Simulation summary

Compound & Space group & Theory & Remark & Result \\
\hline
ZnIn2Se2S2 & Cmm2 & vdW-DF-C09 & - & G$_{VRH}$ 21.03 GPa; Young's modulus (Voigt–Reuss–Hill average) 54.53 GPa; ω$_{max}$(Γ) of the simulation cell 308.0 cm⁻¹; Poisson's ratio (Voigt–Reuss–Hill average) 0.297; speed of sound (longitudinal, polycrystalline) 3.840 km/s; v$_{t}$ (polycrystal) 2.065 km/s \\
CaMgYZn & F-43m, #216 & SevenNet-l3i5 (machine-learned potential) & without LO-TO splitting & highest optical phonon frequency at Γ 185 cm⁻¹ \\
AlBPSb & P3m1 & BEEF-vdW & - & volume per atom 19.9 Å3/atom \\
Ga$_{5}$Al$_{3}$As$_{2}$Sb$_{6}$ & Pm, #6 & r²SCAN & - & calculated largest eigenvalue gap in the neighborhood of the Fermi level 0.227 eV; calculated energy of the lowest unoccupied state relative to the highest occupied state 0.227 eV \\